DFT results

| Compound | Space group | System | Method | Remark | WF [eV] |
|---|---|---|---|---|---|
| NiGe | - | (010) film, thickness: approx. 10 Å | GGA-PBE | - | 4.56 |
| LaAlGe | - | (110) film, about 8 Å thick | GGA-PBEsol | - | 3.63 |
| MnP2GeSe6 | - | Ge_P^{0} in a sheet, simulation box of 30 atoms | GGA-PBEsol | - | 4.91 |
| tetragonal Ge3C | No. 115 | (100) facet, 5.4 Å thin film | GGA-PBEsol | - | 4.82 |
| D022 TaPd3 | I4/mmm | (100) surface, 7.9 Å film | GGA-PBE | - | 4.69 |
| monoclinic Ni3CuI8 | No. 12 | sheet, 1-layer slab | r2SCAN+rVV10 | - | 5.69 |
| MoTa | - | (010) film, roughly 14 Å in thickness, a {110} face of the cubic parent, outermost tantalum substituted with tungsten | GGA-PBEsol | - | 4.70 |
| Fe3Al | Fm-3m | (110) surface, 6.0 Å film | DFT-LDA | - | 4.81 |
| rhombohedral Ni3S2 | No. 155 | (0001) facet, 14.0 Å thin film | GGA-PBEsol | - | 5.34 |
| SnO | - | In_Sn in a sheet, doped with 25% indium | MS2 | doubtful | 4.77 |
| rhombohedral NiTiSi4 | No. 166 | (11-20) facet, 3.6 Å thin film | GGA-PBE | - | 4.25 |
| orthorhombic ordered W0.5Mo0.5Si2 | No. 65 | (100) facet, 9.0 Å thin film | DFT-LDA | - | 4.76 |